When orthorhombic InGa3PSbAs2 [Pmm2, #25] is calculated with r2SCAN+D3(BJ), the energy of mixing from InGa3PAs3 and InGa3PSb3 in the Pmm2 structure is 3.292 meV/atom.